- hydroxylated monoclinic HfO2(001) with a bridging OH coverage of 7.6 per nm², etch step *Hf + *OH + HCl(g) + H2O(g) → *Hf-Cl + H2O(g) + H2O(g) (HCl turning OH into H2O, with H2O as the proton's relay), simulation cell with a 1.06 nm² cross-section parallel to the surface: ωB97M-V//r²SCAN+rVV10 (remark: not checked against measurements) net reaction energy including product desorption, relative to the separated reactants 0.30 eV, lowest reaction energy found among the sites, separated reactants to separated products 0.07 eV, final-state energy before desorption, relative to the separated reactants -1.72 eV
- methyl-functionalized amorphous SiO2 (model of SiOCH) with 2.8 Si-CH3/nm² and 1.4 OH/nm², reaction [C4H9O3P]H* + MoO2Cl2 → [C4H9O3P]MoO2Cl* + HCl at a full inhibitor layer of butylphosphonic acid (bound by BuPO3H2 + OH* → PC4H10O3* + H2O; 0.7 per nm²), cell footprint 1.45 nm²: HSE06-D3(BJ)//r²SCAN+rVV10 (remark: not checked against measurements; one patch of a glass that a learned potential made; the slab may have a lower form) energy of the separated products relative to the separated reactants -0.26 eV
- hydroxylated m-ZrO2(-111) with 4.5 × 10¹⁴ bridging OH/cm², reaction O-[C6H11]* + Ru(EtCp)2 → O-Ru(EtCp)* + [C6H11]EtCp (Ru(EtCp)2 = bis(ethylcyclopentadienyl)ruthenium) at a full inhibitor layer of 3-hexyne (bound by hexyne + H* → C6H11*; 3.0 per nm²), less one molecule per cell,, cell footprint 1.33 nm²: r²SCAN+rVV10 (remark: not checked against measurements; other bonds change too; the reference layer relaxed to a lower form; the separated products may be too high) energy of the separated products relative to the separated reactants 1.30 eV
- reaction CoCp(CO)2* → CoCp(CO)* + CO* on Si-terminated CoSi2(111): rev-vdW-DF2 (remark: this method puts whole depositions too far uphill) ΔE_rxn (species adsorbed separately) -0.99 eV
- elementary step SiF4* + * → SiF3* + F* on C54-TiSi2(111) with Si termination: RPBE//rev-vdW-DF2 (remark: not checked against measurements) ΔE_rxn (species adsorbed separately) 0.07 eV
- Co(0001) with its terrace covered by 1.2 Cl per nm², etch step *Co + *Cl → CoCl(g) (the Co is an adatom, and takes Cl from the terrace), simulation cell with a 0.84 nm² cross-section parallel to the surface: RPBE//r²SCAN+rVV10 (remark: not checked against measurements; the open-shell product is less sure) ΔE_rxn including desorption of the products 2.81 eV, product desorption energy 2.66 eV
- amorphous SiN:H containing 20 at.% hydrogen (modeled as Si44N62H26), reaction Si-H + HF → Si-F + H2 of one molecule with one Si-H bond, cleavage of one 1.48 Å bond chosen for a low-lying transition state, the Si under attack having one H neighbor at 1.48 Å and three N at 1.69, 1.72 and 1.78 Å, the leaving H bonded to 1 Si: PBE0-D3(BJ) on r²SCAN+rVV10 geometries (remark: the same calculation in r2SCAN+rVV10 missed its lab check on reaction energies; the glass is a bond-switching model) energy of reaction (referenced to the free gas and pristine glass, with the byproduct desorbed to the gas phase, negative when favorable) -1.35 eV
- reaction CH3C(C)CC(CH3)CHO* + O* → CH3C(C)CC(CH3)CO* + OH* on the Ru(10-11) surface: r²SCAN+rVV10//rev-vdW-DF2 (remark: not checked against measurements) ΔE_rxn (species adsorbed separately) 0.05 eV
- the reaction SiI(CH3)3* → Si(CH3)3* + I* on Mo(110): optB88-vdW//rev-vdW-DF2 (remark: not checked against measurements) ΔE_rxn (species adsorbed separately) -1.68 eV
- CH3CHC* -> CH2CHC* + H* on PtSi(011) with Si termination, in the b < a < c setting: optB88-vdW//rev-vdW-DF2 (remark: not checked against measurements; the surface itself rearranges) ΔE_rxn (species adsorbed separately) -0.26 eV
- Si(111) with one H on each top Si atom, etch step (*Si)GeF3 + F2(g) → *SiF + GeF4(g) (F2 breaking the last Ge-Si back bond), simulation cell with a 1.15 nm² cross-section parallel to the surface: ωB97M-V//r²SCAN+rVV10 (remark: not checked against measurements) net reaction energy including product desorption, relative to the separated reactants -6.36 eV
- bare Cu(111), reaction HfI4 → HfI3* + I* at a full inhibitor layer of ethanol (bound by EtOH → C2H5O* + ½ H2; 4.7 per nm²), 1.48 nm² cell: optB88-vdW//r²SCAN+rVV10 (remark: not checked against measurements; a product has no bond to the surface, and might desorb; includes a rearrangement of the surface; the inhibitors move aside, over an unknown barrier) reaction energy from the separated reactants to the adsorbed products -2.48 eV
- disordered RuO2 layer on Ru(0001), with 3.8 OH per nm² (a model of ruthenium's native oxide), reaction MoCl5 → MoCl4* + Cl* at a full inhibitor layer of bis(dimethylamino)dimethylsilane (bound by SiMe2(NMe2)2 + H* → SiC4H12N* + C2H7N; 1.9 per nm²), 1.57 nm² cell: rev-vdW-DF2//r²SCAN+rVV10 (remark: not checked against measurements; its electronic state is in doubt; one patch of a glass that a learned potential made; other bonds change too) reaction energy from the separated reactants to the adsorbed products -1.53 eV
- 2×1 reconstruction of the clean Si(001) surface, reaction SnH4(g) → SnH3* + H* (dissociative adsorption) at neighbouring atoms of two dimers in one row (bare Ge and bare Ge), cell cross-section 2.36 nm² parallel to the surface: RPBE//r²SCAN+rVV10 (remark: not checked against measurements; a state with two lone dangling bonds may have a lower, spin-polarized form) energy change on going from the separated reactants to the product -0.96 eV
- amorphous Si3N4 film surface with NH2 and NH site densities of 4.3 and 4.3 nm⁻², respectively, reaction Ru(tmm)(CO)3 → Ru(tmm)(CO)2* + CO (Ru(tmm)(CO)3 = tricarbonyl(trimethylenemethane)ruthenium) at a full inhibitor layer of butylamine (bound by BuNH2 → C4H11N*; 1.7 per nm²), cell footprint 1.16 nm²: HSE06-D3(BJ)//r²SCAN+rVV10 (remark: not checked against measurements; its edge-sharing tetrahedra may be unusually reactive; one patch of a glass that a learned potential made; the reference layer relaxed to a lower form; the slab has a lower form) reaction energy from the separated reactants to the adsorbed products 0.23 eV, energy of the separated products relative to the separated reactants 0.33 eV
- the reaction BHCl* → BCl* + H* on Rh(111): rev-vdW-DF2 (remark: not checked against measurements) ΔE_rxn (species adsorbed separately) -0.92 eV
- the reaction Ti(NH2)I* + H* → Ti(NH2)* + HI* on N/Ti-terminated TiN(100): RPBE//rev-vdW-DF2 (remark: this method puts whole depositions too far uphill) ΔE_rxn (species adsorbed separately) 2.61 eV
- bare W(110), reaction MeSH → CH3S* + H* (by C-H scission; MeSH = methanethiol), 1.13 nm² cell: optB88-vdW//r²SCAN+rVV10 (remark: not checked against measurements) reaction energy from the separated reactants to the adsorbed products -1.84 eV
- amorphous AlN, reaction Al-N + NH3 → Al-NH2 + H-N of one molecule with one Al-N bond, at one 1.86 Å bond picked for a low product, with the attacked Al bonded to 4 N, and the leaving N to 4 Al at angles of 94°, 101° and 139° to the bond: rev-vdW-DF2 on r²SCAN+rVV10 geometries (remark: the same calculation in r2SCAN+rVV10 missed its lab check on reaction energies; a learned potential made the glass; other bonds change too; the search is unsure in glasses with a metal; the attacked bond doesn't fully break; includes a lasting rearrangement of the glass) energy of reaction from the separated gas molecule and glass, negative when energetically favored -0.23 eV
- reaction CH* → C* + H* on Al-terminated γ-TiAl(110): r²SCAN+rVV10//rev-vdW-DF2 (remark: not checked against measurements; the slab's lower magnetic state isn't used) ΔE_rxn (species adsorbed separately) -0.05 eV
- reaction cyclo[CH(SiCl2)CHCHCHCH]* → cyclo[CH(SiCl)CHCHCHCH]* + Cl* on Si-terminated hexagonal MoSi2(10-11): rev-vdW-DF2 (remark: not checked against measurements) ΔE_rxn (species adsorbed separately) -0.37 eV
- cyclo[C(CH2CH3)(SiH)CHCHCHCH](ad) → C2H5C5H4(ad) + SiH(ad) reaction on the Ni termination of δ-Ni2Si(100) (unit cell with b < a < c): rev-vdW-DF2 (remark: not checked against measurements) ΔE_rxn (species adsorbed separately) -0.07 eV
- SiHCl2_ads → SiCl2_ads + H_ads on silicon-terminated TaSi2(10-12): RPBE//rev-vdW-DF2 (remark: not checked against measurements) ΔE_rxn (species adsorbed separately) -0.14 eV
- the reaction SiClN(CH3)2* → SiN(CH3)2* + Cl* on Si/Ti-terminated Ti5Si3(0001): RPBE//rev-vdW-DF2 (remark: not checked against measurements; the program warned about an electronic state; its magnetic state may differ from rev-vdW-DF2's) ΔE_rxn (species adsorbed separately) -0.78 eV